PBEsol+D3(BJ) predicts that CdAlSbSe (space group R3m) has an atomic volume of 27.5 Å³ per atom.
GLLB-SC gives Zn2CdHgS3Se (space group Pm) a calculated lowest direct bandgap of 1.388 eV.